DFT results

Compound; Space group; Case; Functional; Remark; Result
AlCu intermetallic; -; (010) thin film, approximately 8 Å thick, indexed in the ordered unit cell, with In on the outermost Al sites; HISS; -; density of states within about 0.2 eV of the Fermi level 0.307 states/eV per atom
Zr2Ag3 intermetallic; I4/mmm, no. 139; -; LDA; -; density of states within about 0.2 eV of the Fermi level 0.462 states/eV per atom
BaZnAl3 intermetallic; -; (100) thin film, ca. 13 Å thick, outermost zinc exchanged for cadmium; vdW-DF3-opt1; doubtful; density of states within about 0.2 eV of the Fermi level 0.442 states/eV per atom
FePd2Au intermetallic; P4/mmm, no. 123; -; r²SCAN; doubtful: it relaxed to a cell whose proportions differ from the given one's by over 8%; "density of states within about 0.2 eV of the Fermi level 0.426 states/eV per atom; mean Fermi velocity 5.673 10⁵ m/s; spin polarisation near the Fermi level -46.96 %; shear modulus (Hill average) 45.84 GPa; Young's modulus (Hill average) 126.1 GPa; elastic constant C11 216.7 GPa"
MnNiSn intermetallic; P63/mmc, no. 194; -; LDA; -; "density of states within about 0.2 eV of the Fermi level 0.684 states/eV per atom; spin polarisation near the Fermi level -48.44 %; largest spin moment on one atom 3.695 μB"
Ca2LaIr intermetallic; Pnma, no. 62; (010) face, 4.8 Å thick; mBEEF; -; density of states within about 0.2 eV of the Fermi level 0.602 states/eV per atom
TbGa2 intermetallic; P6/mmm, no. 191; -; HSE; -; "density of states within about 0.2 eV of the Fermi level 0.370 states/eV per atom; spin polarisation near the Fermi level -16.80 %; largest spin moment on one atom 6.125 μB"
magnesium nickel silicide MgNiSi; P4/nmm, no. 129; -; r2SCAN+rVV10; -; density of states within about 0.2 eV of the Fermi level 0.495 states/eV per atom